Relaxed structures from a DFT study of the etch step (*N)2(*NH)Si(SH) + HCl(g) → (*N)2(*NH)SiCl + H2S(g) (HCl replacing SH) on β-Si3N4(0001) with 6.0 NH2 and 6.0 NH per nm²

They can include metastable forms, forms that only their symmetry keeps from distorting, and reference structures, such as a clean host or a free molecule. Many lattices were held, and may come from another functional. Learned potentials proposed many of the starting structures, and made any amorphous part.

A slab (1 Cl, 45 H, 68 N, 1 S and 45 Si atoms), relaxed in r2SCAN+rVV10 with the first 60 atoms held:
160
Lattice="13.1581 0 0 -6.5791 11.3953 0 0 0 25" pbc="T T F"
H 10.907 0.976 6
H 6.859 1.361 6
H 1.971 1.461 6
H 4.328 4.775 6
H 0.28 5.159 6
H 8.55 5.26 6
H -2.251 8.573 6
H 6.859 8.958 6
H 1.971 9.058 6
H 4.546 1.866 6.36
H -0.657 2.727 6.36
H 9.269 3.005 6.359
H -2.033 5.664 6.36
H 5.922 6.525 6.36
H 2.689 6.803 6.359
H 4.546 9.463 6.36
H -0.657 10.323 6.36
H -3.89 10.602 6.359
N 8.772 0 7.197
Si 10.487 0.212 7.197
Si 7.731 1.379 7.197
Si 1.52 2.207 7.197
N -0.203 2.392 7.197
N 4.609 2.426 7.197
N 8.752 2.779 7.197
N 2.193 3.798 7.197
Si 3.908 4.011 7.197
Si 1.152 5.177 7.197
Si 8.099 6.006 7.197
N -1.97 6.225 7.197
N 6.376 6.191 7.197
N 2.173 6.577 7.197
N -4.386 7.597 7.197
Si -2.672 7.809 7.197
Si 7.731 8.975 7.197
Si 1.52 9.804 7.197
N -0.203 9.989 7.197
N 4.609 10.023 7.197
N -4.406 10.375 7.197
N 4.386 0 8.649
N 10.985 1.02 8.649
N 1.97 1.372 8.649
N 6.783 1.406 8.649
Si 5.059 1.591 8.649
Si -1.152 2.42 8.649
Si 9.251 3.586 8.649
N -2.193 3.799 8.649
N 4.406 4.818 8.649
N 0.203 5.205 8.649
N 8.549 5.171 8.649
Si -1.52 5.389 8.649
Si 5.427 6.218 8.649
Si 2.672 7.384 8.649
N 4.386 7.597 8.649
N -2.173 8.617 8.649
N 1.97 8.969 8.649
N 6.782 9.003 8.649
Si 5.059 9.188 8.649
Si -1.152 10.017 8.649
Si -3.908 11.183 8.649
N 8.772 -0.001 10.129
Si 10.493 0.198 10.102
Si 7.74 1.389 10.101
Si 1.508 2.211 10.097
N -0.218 2.386 10.098
N 4.615 2.414 10.095
N 8.76 2.792 10.093
N 2.191 3.8 10.127
Si 3.913 4.001 10.1
Si 1.158 5.192 10.101
Si 8.085 6.006 10.102
N -1.964 6.211 10.093
N 6.36 6.189 10.094
N 2.18 6.592 10.095
N -4.385 7.597 10.129
Si -2.666 7.797 10.101
Si 7.736 8.985 10.102
Si 1.505 9.805 10.102
N -0.22 9.989 10.095
N 4.618 10.01 10.094
N -4.403 10.392 10.094
N 4.387 0.002 11.649
N 10.987 0.999 11.557
N 1.962 1.38 11.562
N 6.797 1.417 11.553
Si 5.08 1.586 11.552
Si -1.171 2.403 11.555
Si 9.244 3.601 11.555
N 10.965 3.796 11.647
N 4.407 4.806 11.552
N 0.212 5.221 11.552
N 8.531 5.174 11.555
Si -1.508 5.386 11.555
Si 5.417 6.209 11.556
Si 2.666 7.404 11.556
N 4.384 7.597 11.647
N -2.17 8.6 11.554
N 1.951 8.975 11.556
N 6.792 9.004 11.552
Si 5.075 9.184 11.556
Si -1.164 10.004 11.556
Si -3.909 11.19 11.556
N -0.163 2.414 12.943
N 4.562 2.465 12.924
N 8.75 2.726 12.935
N 6.417 6.211 12.941
N -2.02 6.251 12.934
N 2.165 6.533 12.939
N -0.16 10.009 12.938
N 4.562 10.05 12.935
N -4.414 10.309 12.916
Si 10.473 0.224 13.024
Si 7.723 1.364 13.021
Si 1.521 2.251 12.978
Si 3.898 4.035 13.015
Si 1.134 5.176 13.016
Si 8.113 6.003 13.022
Si -2.691 7.824 13.013
Si 7.717 8.956 13.02
Si 1.536 9.804 13.022
N 2.191 3.813 13.144
N 8.767 -0.001 13.18
N 8.767 7.592 13.18
H 9.505 2.685 13.622
H -0.507 3.083 13.634
H -2.439 5.619 13.618
H 2.916 6.492 13.629
H 6.081 6.894 13.623
H 4.167 9.417 13.631
H -0.514 10.67 13.63
H 4.335 1.844 13.693
H -3.771 10.397 13.696
N 10.911 1.128 14.428
N 6.721 1.31 14.42
N 4.319 4.916 14.434
N 0.146 5.07 14.423
N 8.678 5.172 14.427
N -2.211 8.69 14.443
N 6.719 8.886 14.427
N 2.092 8.978 14.432
H -1.207 8.797 14.544
H 11.894 1.288 14.602
H 6.14 2.106 14.642
H 8.371 4.219 14.564
H 5.293 5.137 14.586
H -0.527 5.803 14.599
H 1.78 8.028 14.579
H 6.087 9.663 14.568
Cl 2.014 1.322 14.805
H 10.434 0.842 15.273
H 7.111 0.9 15.257
H 3.866 4.599 15.281
H 0.62 4.775 15.266
H 8.614 5.708 15.283
H -2.605 8.274 15.281
H 7.237 8.693 15.276
H 2.051 9.52 15.285
H -2.109 10.47 15.841
H 4.147 0.771 16.725
S -1.809 11.021 17.038

A slab (1 Cl, 45 H, 68 N, 1 S and 45 Si atoms), relaxed in r2SCAN+rVV10 with the first 60 atoms held:
160
Lattice="13.1581 0 0 -6.5791 11.3953 0 0 0 25" pbc="T T F"
H 10.907 0.976 6
H 6.859 1.361 6
H 1.971 1.461 6
H 4.328 4.775 6
H 0.28 5.159 6
H 8.55 5.26 6
H -2.251 8.573 6
H 6.859 8.958 6
H 1.971 9.058 6
H 4.546 1.866 6.36
H -0.657 2.727 6.36
H 9.269 3.005 6.359
H -2.033 5.664 6.36
H 5.922 6.525 6.36
H 2.689 6.803 6.359
H 4.546 9.463 6.36
H -0.657 10.323 6.36
H -3.89 10.602 6.359
N 8.772 0 7.197
Si 10.487 0.212 7.197
Si 7.731 1.379 7.197
Si 1.52 2.207 7.197
N -0.203 2.392 7.197
N 4.609 2.426 7.197
N 8.752 2.779 7.197
N 2.193 3.798 7.197
Si 3.908 4.011 7.197
Si 1.152 5.177 7.197
Si 8.099 6.006 7.197
N -1.97 6.225 7.197
N 6.376 6.191 7.197
N 2.173 6.577 7.197
N -4.386 7.597 7.197
Si -2.672 7.809 7.197
Si 7.731 8.975 7.197
Si 1.52 9.804 7.197
N -0.203 9.989 7.197
N 4.609 10.023 7.197
N -4.406 10.375 7.197
N 4.386 0 8.649
N 10.985 1.02 8.649
N 1.97 1.372 8.649
N 6.783 1.406 8.649
Si 5.059 1.591 8.649
Si -1.152 2.42 8.649
Si 9.251 3.586 8.649
N -2.193 3.799 8.649
N 4.406 4.818 8.649
N 0.203 5.205 8.649
N 8.549 5.171 8.649
Si -1.52 5.389 8.649
Si 5.427 6.218 8.649
Si 2.672 7.384 8.649
N 4.386 7.597 8.649
N -2.173 8.617 8.649
N 1.97 8.969 8.649
N 6.782 9.003 8.649
Si 5.059 9.188 8.649
Si -1.152 10.017 8.649
Si -3.908 11.183 8.649
Si 10.495 0.199 10.102
Si 7.741 1.387 10.1
Si 1.506 2.21 10.097
N -0.219 2.386 10.099
N 4.613 2.414 10.096
N 8.759 2.791 10.094
N 2.19 3.798 10.126
Si 3.911 4.003 10.101
Si 1.157 5.192 10.102
Si 8.084 6.007 10.102
N -1.964 6.21 10.093
N 6.36 6.189 10.094
N 2.18 6.591 10.094
N -4.386 7.597 10.13
Si -2.665 7.796 10.101
Si 7.737 8.986 10.102
Si 1.507 9.804 10.102
N -0.218 9.989 10.093
N 4.619 10.01 10.094
N -4.401 10.391 10.091
N 2.196 11.394 10.13
Si 5.079 1.583 11.548
N 10.988 1.001 11.559
N 1.959 1.373 11.561
N 6.797 1.408 11.554
Si -1.17 2.407 11.558
Si 9.244 3.604 11.554
N -2.194 3.799 11.647
N 4.401 4.808 11.551
N 0.214 5.22 11.554
N 8.53 5.175 11.555
Si -1.506 5.388 11.556
Si 5.415 6.207 11.556
Si 2.668 7.401 11.557
N 4.386 7.598 11.646
N -2.167 8.597 11.553
N 1.951 8.973 11.556
N 6.794 9.013 11.552
Si 5.076 9.184 11.556
Si -1.163 10 11.553
Si -3.906 11.187 11.553
N -2.189 11.393 11.645
N -0.164 2.43 12.948
N 4.574 2.469 12.918
N 8.749 2.727 12.935
N 6.42 6.214 12.937
N -2.019 6.253 12.936
N 2.171 6.529 12.939
N -0.158 10.012 12.935
N 4.561 10.051 12.935
N -4.394 10.303 12.916
Si 10.473 0.225 13.024
Si 7.728 1.362 13.014
Si 1.525 2.243 12.982
Si 3.905 4.037 13.024
Si 1.138 5.172 13.022
Si 8.115 6.006 13.02
Si -2.686 7.825 13.018
Si 7.72 8.959 13.018
Si 1.537 9.8 13.023
N 2.199 3.807 13.146
N 8.769 7.594 13.179
N 2.187 11.391 13.183
H 9.508 2.677 13.618
H -0.485 3.139 13.613
H -2.438 5.621 13.62
H 2.923 6.488 13.628
H 6.08 6.892 13.622
H 4.171 9.416 13.631
H -3.682 10.294 13.643
H -0.532 10.643 13.641
H 4.62 1.911 13.76
N 10.898 1.137 14.426
N 6.735 1.342 14.446
N 4.334 4.903 14.436
N 0.145 5.07 14.421
N 8.684 5.176 14.423
N -2.239 8.723 14.428
N 6.718 8.888 14.422
N 2.092 8.974 14.43
H 11.874 1.349 14.577
H 8.389 4.219 14.56
H 5.298 5.155 14.595
H -0.54 5.8 14.565
H 1.787 8.023 14.583
H -1.25 8.868 14.582
H 6.097 9.674 14.567
H 6.334 2.232 14.717
H 3.099 0.994 14.913
S 1.777 1.224 14.921
H 7.222 0.947 15.242
H 10.455 0.831 15.282
H 3.835 4.673 15.288
H 0.634 4.838 15.279
H 8.633 5.708 15.282
H -2.691 8.402 15.276
H 7.235 8.691 15.271
H 2.083 9.512 15.285
H 2.006 2.806 16.133
Cl 2.193 3.816 17.029

A slab (1 Cl, 45 H, 68 N, 1 S and 45 Si atoms), relaxed in r2SCAN+rVV10 with the first 60 atoms held:
160
Lattice="13.1581 0 0 -6.5791 11.3953 0 0 0 25" pbc="T T F"
H 10.907 0.976 6
H 6.859 1.361 6
H 1.971 1.461 6
H 4.328 4.775 6
H 0.28 5.159 6
H 8.55 5.26 6
H -2.251 8.573 6
H 6.859 8.958 6
H 1.971 9.058 6
H 4.546 1.866 6.36
H -0.657 2.727 6.36
H 9.269 3.005 6.359
H -2.033 5.664 6.36
H 5.922 6.525 6.36
H 2.689 6.803 6.359
H 4.546 9.463 6.36
H -0.657 10.323 6.36
H -3.89 10.602 6.359
N 8.772 0 7.197
Si 10.487 0.212 7.197
Si 7.731 1.379 7.197
Si 1.52 2.207 7.197
N -0.203 2.392 7.197
N 4.609 2.426 7.197
N 8.752 2.779 7.197
N 2.193 3.798 7.197
Si 3.908 4.011 7.197
Si 1.152 5.177 7.197
Si 8.099 6.006 7.197
N -1.97 6.225 7.197
N 6.376 6.191 7.197
N 2.173 6.577 7.197
N -4.386 7.597 7.197
Si -2.672 7.809 7.197
Si 7.731 8.975 7.197
Si 1.52 9.804 7.197
N -0.203 9.989 7.197
N 4.609 10.023 7.197
N -4.406 10.375 7.197
N 4.386 0 8.649
N 10.985 1.02 8.649
N 1.97 1.372 8.649
N 6.783 1.406 8.649
Si 5.059 1.591 8.649
Si -1.152 2.42 8.649
Si 9.251 3.586 8.649
N -2.193 3.799 8.649
N 4.406 4.818 8.649
N 0.203 5.205 8.649
N 8.549 5.171 8.649
Si -1.52 5.389 8.649
Si 5.427 6.218 8.649
Si 2.672 7.384 8.649
N 4.386 7.597 8.649
N -2.173 8.617 8.649
N 1.97 8.969 8.649
N 6.782 9.003 8.649
Si 5.059 9.188 8.649
Si -1.152 10.017 8.649
Si -3.908 11.183 8.649
N 8.773 -0.001 10.128
Si 10.493 0.198 10.102
Si 7.74 1.389 10.1
Si 1.505 2.21 10.097
N -0.219 2.389 10.096
N 4.615 2.414 10.094
N 8.76 2.792 10.093
N 2.191 3.798 10.13
Si 3.912 4.001 10.101
Si 1.158 5.191 10.103
Si 8.085 6.007 10.102
N -1.962 6.211 10.094
N 6.36 6.19 10.094
N 2.182 6.591 10.094
N -4.386 7.597 10.131
Si -2.665 7.797 10.102
Si 7.737 8.986 10.102
Si 1.506 9.805 10.102
N -0.219 9.989 10.094
N 4.618 10.009 10.094
N -4.401 10.391 10.093
N 4.387 0.001 11.646
N 10.988 0.999 11.557
N 1.954 1.375 11.561
N 6.797 1.415 11.553
Si 5.08 1.586 11.551
Si -1.173 2.405 11.553
Si 9.244 3.603 11.555
N -2.194 3.798 11.646
N 4.407 4.804 11.553
N 0.217 5.219 11.556
N 8.53 5.175 11.555
Si -1.503 5.386 11.557
Si 5.416 6.208 11.556
Si 2.667 7.402 11.555
N 4.386 7.598 11.646
N -2.17 8.6 11.554
N 1.952 8.974 11.555
N 6.794 9.016 11.555
Si 5.075 9.185 11.557
Si -1.163 10.003 11.556
Si -3.908 11.192 11.555
N -0.166 2.417 12.94
N 4.573 2.464 12.926
N 8.751 2.726 12.935
N 6.42 6.212 12.938
N -2.017 6.252 12.935
N 2.171 6.529 12.936
N -0.159 10.015 12.936
N 4.562 10.05 12.938
N -4.401 10.313 12.929
Si 10.475 0.227 13.026
Si 7.725 1.363 13.017
Si 1.52 2.243 12.986
Si 3.904 4.034 13.02
Si 1.137 5.175 13.028
Si 8.116 6.004 13.021
Si -2.683 7.823 13.019
Si 7.722 8.954 13.018
Si 1.536 9.804 13.02
N 2.196 3.806 13.167
N 8.77 7.594 13.179
N 2.19 11.393 13.179
H 9.511 2.675 13.616
H -0.508 3.091 13.628
H -2.431 5.619 13.621
H 2.917 6.499 13.631
H 6.078 6.885 13.625
H 4.143 9.416 13.62
H -3.649 10.27 13.619
H -0.507 10.681 13.626
H 4.326 1.836 13.686
N 10.899 1.136 14.424
N 6.73 1.305 14.431
N 4.33 4.918 14.435
N 0.147 5.087 14.423
N 8.682 5.174 14.424
N -2.246 8.727 14.424
N 6.724 8.896 14.423
N 2.095 8.974 14.426
H 11.863 1.374 14.605
H 6.144 2.106 14.625
H 8.388 4.218 14.566
H 5.304 5.128 14.596
H -0.549 5.795 14.597
H 1.772 8.028 14.579
H -1.264 8.921 14.568
H 6.038 9.625 14.559
H 1.494 0.16 14.707
S 2.072 1.358 14.908
H 10.423 0.889 15.281
H 7.223 1.017 15.266
H 3.857 4.632 15.282
H 0.523 4.692 15.273
H 8.654 5.706 15.283
H -2.688 8.415 15.279
H 7.196 8.657 15.285
H 2.07 9.516 15.28
H 0.652 2.17 16.212
Cl -0.228 2.66 17.087

A slab (1 Cl, 45 H, 68 N, 1 S and 45 Si atoms), relaxed in r2SCAN+rVV10 with the first 60 atoms held:
160
Lattice="13.1581 0 0 -6.5791 11.3953 0 0 0 25" pbc="T T F"
H 10.907 0.976 6
H 6.859 1.361 6
H 1.971 1.461 6
H 4.328 4.775 6
H 0.28 5.159 6
H 8.55 5.26 6
H -2.251 8.573 6
H 6.859 8.958 6
H 1.971 9.058 6
H 4.546 1.866 6.36
H -0.657 2.727 6.36
H 9.269 3.005 6.359
H -2.033 5.664 6.36
H 5.922 6.525 6.36
H 2.689 6.803 6.359
H 4.546 9.463 6.36
H -0.657 10.323 6.36
H -3.89 10.602 6.359
N 8.772 0 7.197
Si 10.487 0.212 7.197
Si 7.731 1.379 7.197
Si 1.52 2.207 7.197
N -0.203 2.392 7.197
N 4.609 2.426 7.197
N 8.752 2.779 7.197
N 2.193 3.798 7.197
Si 3.908 4.011 7.197
Si 1.152 5.177 7.197
Si 8.099 6.006 7.197
N -1.97 6.225 7.197
N 6.376 6.191 7.197
N 2.173 6.577 7.197
N -4.386 7.597 7.197
Si -2.672 7.809 7.197
Si 7.731 8.975 7.197
Si 1.52 9.804 7.197
N -0.203 9.989 7.197
N 4.609 10.023 7.197
N -4.406 10.375 7.197
N 4.386 0 8.649
N 10.985 1.02 8.649
N 1.97 1.372 8.649
N 6.783 1.406 8.649
Si 5.059 1.591 8.649
Si -1.152 2.42 8.649
Si 9.251 3.586 8.649
N -2.193 3.799 8.649
N 4.406 4.818 8.649
N 0.203 5.205 8.649
N 8.549 5.171 8.649
Si -1.52 5.389 8.649
Si 5.427 6.218 8.649
Si 2.672 7.384 8.649
N 4.386 7.597 8.649
N -2.173 8.617 8.649
N 1.97 8.969 8.649
N 6.782 9.003 8.649
Si 5.059 9.188 8.649
Si -1.152 10.017 8.649
Si -3.908 11.183 8.649
N 8.773 -0.001 10.128
Si 10.493 0.198 10.101
Si 7.74 1.39 10.101
Si 1.507 2.211 10.097
N -0.218 2.387 10.098
N 4.615 2.414 10.095
N 8.76 2.792 10.093
N 2.191 3.8 10.129
Si 3.913 4.001 10.1
Si 1.158 5.192 10.101
Si 8.085 6.006 10.102
N -1.964 6.21 10.093
N 6.36 6.189 10.094
N 2.181 6.592 10.095
N -4.386 7.597 10.13
Si -2.666 7.797 10.101
Si 7.736 8.985 10.102
Si 1.505 9.805 10.102
N -0.22 9.99 10.095
N 4.618 10.01 10.094
N -4.403 10.392 10.094
N 4.387 0.001 11.649
N 10.987 1 11.557
N 1.961 1.379 11.562
N 6.797 1.417 11.553
Si 5.08 1.585 11.551
Si -1.171 2.404 11.554
Si 9.244 3.601 11.556
N -2.194 3.797 11.647
N 4.408 4.805 11.552
N 0.211 5.222 11.552
N 8.53 5.174 11.556
Si -1.508 5.386 11.555
Si 5.417 6.209 11.556
Si 2.667 7.404 11.556
N 4.385 7.597 11.647
N -2.17 8.6 11.554
N 1.951 8.975 11.555
N 6.792 9.004 11.552
Si 5.075 9.183 11.556
Si -1.164 10.004 11.557
Si -3.91 11.189 11.556
N -0.164 2.417 12.942
N 4.562 2.463 12.923
N 8.751 2.726 12.936
N 6.416 6.21 12.942
N -2.019 6.252 12.935
N 2.166 6.533 12.939
N -0.16 10.009 12.939
N 4.562 10.05 12.934
N -4.413 10.308 12.915
Si 10.474 0.225 13.023
Si 7.723 1.364 13.021
Si 1.52 2.251 12.977
Si 3.899 4.033 13.015
Si 1.135 5.176 13.016
Si 8.113 6.003 13.022
Si -2.69 7.825 13.014
Si 7.716 8.956 13.02
Si 1.536 9.804 13.022
N 2.191 3.813 13.144
N 8.767 7.592 13.181
N 2.188 11.394 13.181
H 9.506 2.682 13.622
H -0.506 3.09 13.631
H -2.441 5.62 13.617
H 2.917 6.492 13.629
H 6.081 6.893 13.625
H 4.163 9.416 13.628
H -0.513 10.669 13.632
H 4.332 1.841 13.691
H -3.768 10.395 13.694
N 10.913 1.127 14.427
N 6.719 1.312 14.421
N 4.32 4.908 14.438
N 0.146 5.072 14.423
N 8.68 5.173 14.427
N -2.215 8.694 14.443
N 6.717 8.886 14.426
N 2.096 8.976 14.429
H 11.896 1.292 14.597
H 6.143 2.112 14.638
H 8.375 4.219 14.567
H 5.294 5.131 14.589
H -0.531 5.801 14.595
H 1.78 8.028 14.579
H -1.212 8.799 14.555
H 6.081 9.662 14.561
Cl 2.011 1.322 14.803
H 10.442 0.836 15.274
H 7.119 0.915 15.26
H 3.871 4.582 15.284
H 0.621 4.782 15.268
H 8.622 5.709 15.283
H -2.621 8.29 15.281
H 7.234 8.702 15.277
H 2.063 9.518 15.283
H -2.113 10.514 15.835
H 4.187 0.836 16.686
S -1.843 11.06 17.039

A slab (1 Cl, 45 H, 68 N, 1 S and 45 Si atoms), relaxed in r2SCAN+rVV10 with the first 60 atoms held:
160
Lattice="13.1581 0 0 -6.5791 11.3953 0 0 0 25" pbc="T T F"
H 10.907 0.976 6
H 6.859 1.361 6
H 1.971 1.461 6
H 4.328 4.775 6
H 0.28 5.159 6
H 8.55 5.26 6
H -2.251 8.573 6
H 6.859 8.958 6
H 1.971 9.058 6
H 4.546 1.866 6.36
H -0.657 2.727 6.36
H 9.269 3.005 6.359
H -2.033 5.664 6.36
H 5.922 6.525 6.36
H 2.689 6.803 6.359
H 4.546 9.463 6.36
H -0.657 10.323 6.36
H -3.89 10.602 6.359
N 8.772 0 7.197
Si 10.487 0.212 7.197
Si 7.731 1.379 7.197
Si 1.52 2.207 7.197
N -0.203 2.392 7.197
N 4.609 2.426 7.197
N 8.752 2.779 7.197
N 2.193 3.798 7.197
Si 3.908 4.011 7.197
Si 1.152 5.177 7.197
Si 8.099 6.006 7.197
N -1.97 6.225 7.197
N 6.376 6.191 7.197
N 2.173 6.577 7.197
N -4.386 7.597 7.197
Si -2.672 7.809 7.197
Si 7.731 8.975 7.197
Si 1.52 9.804 7.197
N -0.203 9.989 7.197
N 4.609 10.023 7.197
N -4.406 10.375 7.197
N 4.386 0 8.649
N 10.985 1.02 8.649
N 1.97 1.372 8.649
N 6.783 1.406 8.649
Si 5.059 1.591 8.649
Si -1.152 2.42 8.649
Si 9.251 3.586 8.649
N -2.193 3.799 8.649
N 4.406 4.818 8.649
N 0.203 5.205 8.649
N 8.549 5.171 8.649
Si -1.52 5.389 8.649
Si 5.427 6.218 8.649
Si 2.672 7.384 8.649
N 4.386 7.597 8.649
N -2.173 8.617 8.649
N 1.97 8.969 8.649
N 6.782 9.003 8.649
Si 5.059 9.188 8.649
Si -1.152 10.017 8.649
Si -3.908 11.183 8.649
N 8.772 0 10.127
Si 10.493 0.199 10.101
Si 7.739 1.389 10.101
Si 1.504 2.205 10.104
N -0.219 2.388 10.095
N 4.614 2.412 10.095
N 8.758 2.792 10.093
N 2.192 3.795 10.134
Si 3.913 4 10.102
Si 1.159 5.19 10.102
Si 8.085 6.007 10.102
N -1.963 6.212 10.093
N 6.36 6.192 10.094
N 2.183 6.589 10.094
N -4.387 7.598 10.13
Si -2.665 7.797 10.1
Si 7.737 8.987 10.102
Si 1.507 9.805 10.101
N -0.218 9.988 10.093
N 4.619 10.011 10.093
N -4.399 10.392 10.095
N 4.39 -0.001 11.646
N 10.988 1.002 11.553
N 1.943 1.367 11.576
N 6.796 1.417 11.554
Si 5.08 1.588 11.554
Si -1.173 2.409 11.55
Si 9.241 3.602 11.555
N 10.96 3.799 11.639
N 4.41 4.804 11.553
N 0.214 5.223 11.553
N 8.528 5.174 11.555
Si -1.505 5.383 11.553
Si 5.416 6.209 11.556
Si 2.669 7.404 11.554
N 4.388 7.599 11.645
N -2.168 8.598 11.555
N 1.952 8.974 11.553
N 6.796 9.024 11.557
Si 5.074 9.188 11.557
Si -1.158 10.001 11.555
Si -3.904 11.194 11.553
N -0.17 2.438 12.933
N 4.564 2.462 12.928
N 8.751 2.726 12.936
N -2.012 6.243 12.938
N 6.421 6.219 12.938
N 2.172 6.533 12.935
N -0.156 10.015 12.937
N 4.56 10.053 12.935
N -4.369 10.296 12.944
Si 10.475 0.231 13.022
Si 7.724 1.363 13.019
Si 1.515 2.249 13.01
Si 3.9 4.034 13.02
Si 1.138 5.179 13.02
Si 8.114 6.001 13.021
Si -2.678 7.81 13.015
Si 7.719 8.943 13.02
Si 1.54 9.805 13.02
N 8.77 0 13.176
N 2.192 3.815 13.163
N -4.383 7.59 13.175
H -3.547 10.127 13.536
H 9.51 2.674 13.619
H -0.521 3.094 13.631
H -2.432 5.61 13.62
H 2.922 6.495 13.627
H 6.08 6.892 13.627
H 4.153 9.42 13.625
H -0.495 10.696 13.618
H 4.271 1.837 13.676
H 1.899 0.056 14.234
N 10.91 1.146 14.417
N 6.725 1.294 14.427
N 4.329 4.922 14.433
N 0.149 5.096 14.427
N 8.682 5.174 14.424
N -2.249 8.733 14.409
N 6.724 8.897 14.422
N 2.102 8.978 14.425
H 11.895 1.33 14.553
H 6.11 2.075 14.611
H 8.383 4.219 14.564
H 5.306 5.134 14.582
H -0.522 5.834 14.587
H 1.786 8.032 14.584
H -1.273 8.955 14.55
H 6.059 9.648 14.555
S 2.043 1.278 14.873
H 10.512 0.796 15.28
H 7.216 1.019 15.268
H 3.881 4.605 15.283
H 0.631 4.834 15.277
H 8.631 5.709 15.282
H -2.7 8.453 15.271
H 7.218 8.72 15.287
H 2.102 9.522 15.277
H 0.522 0.543 16.204
Cl 6.339 11.304 17.082

A slab (1 Cl, 45 H, 68 N, 1 S and 45 Si atoms), relaxed in r2SCAN+rVV10 with the first 60 atoms held:
160
Lattice="13.1581 0 0 -6.5791 11.3953 0 0 0 25" pbc="T T F"
H 10.907 0.976 6
H 6.859 1.361 6
H 1.971 1.461 6
H 4.328 4.775 6
H 0.28 5.159 6
H 8.55 5.26 6
H -2.251 8.573 6
H 6.859 8.958 6
H 1.971 9.058 6
H 4.546 1.866 6.36
H -0.657 2.727 6.36
H 9.269 3.005 6.359
H -2.033 5.664 6.36
H 5.922 6.525 6.36
H 2.689 6.803 6.359
H 4.546 9.463 6.36
H -0.657 10.323 6.36
H -3.89 10.602 6.359
N 8.772 0 7.197
Si 10.487 0.212 7.197
Si 7.731 1.379 7.197
Si 1.52 2.207 7.197
N -0.203 2.392 7.197
N 4.609 2.426 7.197
N 8.752 2.779 7.197
N 2.193 3.798 7.197
Si 3.908 4.011 7.197
Si 1.152 5.177 7.197
Si 8.099 6.006 7.197
N -1.97 6.225 7.197
N 6.376 6.191 7.197
N 2.173 6.577 7.197
N -4.386 7.597 7.197
Si -2.672 7.809 7.197
Si 7.731 8.975 7.197
Si 1.52 9.804 7.197
N -0.203 9.989 7.197
N 4.609 10.023 7.197
N -4.406 10.375 7.197
N 4.386 0 8.649
N 10.985 1.02 8.649
N 1.97 1.372 8.649
N 6.783 1.406 8.649
Si 5.059 1.591 8.649
Si -1.152 2.42 8.649
Si 9.251 3.586 8.649
N -2.193 3.799 8.649
N 4.406 4.818 8.649
N 0.203 5.205 8.649
N 8.549 5.171 8.649
Si -1.52 5.389 8.649
Si 5.427 6.218 8.649
Si 2.672 7.384 8.649
N 4.386 7.597 8.649
N -2.173 8.617 8.649
N 1.97 8.969 8.649
N 6.782 9.003 8.649
Si 5.059 9.188 8.649
Si -1.152 10.017 8.649
Si -3.908 11.183 8.649
N 8.773 -0.001 10.128
Si 10.493 0.198 10.102
Si 7.74 1.389 10.1
Si 1.505 2.21 10.098
N -0.219 2.387 10.097
N 4.615 2.414 10.094
N 8.76 2.792 10.093
N 2.192 3.798 10.131
Si 3.913 4.001 10.101
Si 1.158 5.192 10.103
Si 8.085 6.007 10.102
N -1.962 6.211 10.094
N 6.36 6.19 10.094
N 2.182 6.59 10.094
N -4.386 7.598 10.131
Si -2.665 7.796 10.102
Si 7.737 8.987 10.102
Si 1.506 9.804 10.102
N -0.219 9.989 10.094
N 4.619 10.01 10.094
N -4.402 10.393 10.094
N 4.387 0.001 11.647
N 10.988 0.998 11.557
N 1.954 1.375 11.562
N 6.797 1.414 11.553
Si 5.08 1.586 11.55
Si -1.173 2.404 11.553
Si 9.243 3.603 11.555
N 10.964 3.797 11.646
N 4.408 4.804 11.553
N 0.216 5.219 11.556
N 8.53 5.175 11.555
Si -1.504 5.386 11.557
Si 5.416 6.209 11.556
Si 2.668 7.402 11.555
N 4.386 7.598 11.647
N -2.17 8.6 11.555
N 1.951 8.973 11.555
N 6.794 9.017 11.555
Si 5.074 9.186 11.557
Si -1.162 10.003 11.555
Si -3.908 11.192 11.555
N -0.167 2.416 12.941
N 4.573 2.464 12.926
N 8.749 2.726 12.935
N 6.42 6.215 12.938
N -2.019 6.252 12.934
N 2.172 6.528 12.936
N -0.16 10.014 12.937
N 4.561 10.05 12.939
N -4.399 10.314 12.931
Si 10.473 0.227 13.026
Si 7.724 1.362 13.017
Si 1.52 2.243 12.988
Si 3.904 4.034 13.02
Si 1.137 5.175 13.027
Si 8.115 6.005 13.021
Si -2.683 7.823 13.019
Si 7.722 8.956 13.018
Si 1.535 9.803 13.02
N 2.196 3.807 13.168
N 8.77 7.595 13.181
N 2.188 11.393 13.178
H 9.509 2.676 13.617
H -0.507 3.093 13.628
H -2.433 5.618 13.62
H 2.919 6.496 13.63
H 6.079 6.89 13.623
H 4.144 9.415 13.621
H -3.642 10.262 13.615
H -0.507 10.684 13.624
H 4.324 1.836 13.684
N 10.892 1.137 14.424
N 6.728 1.301 14.43
N 4.33 4.918 14.434
N 0.144 5.086 14.419
N 8.68 5.175 14.424
N -2.246 8.727 14.423
N 6.726 8.9 14.426
N 2.095 8.973 14.426
H 11.853 1.382 14.607
H 6.141 2.101 14.625
H 8.384 4.219 14.563
H 5.306 5.133 14.588
H -0.551 5.796 14.591
H 1.774 8.027 14.576
H -1.265 8.926 14.564
H 6.043 9.634 14.559
H 1.511 0.158 14.704
S 2.078 1.362 14.908
H 10.415 0.886 15.279
H 7.219 1.009 15.266
H 3.866 4.628 15.285
H 0.529 4.704 15.272
H 8.638 5.708 15.283
H -2.684 8.411 15.279
H 7.207 8.672 15.286
H 2.064 9.514 15.28
H 0.635 2.167 16.192
Cl -0.263 2.662 17.048
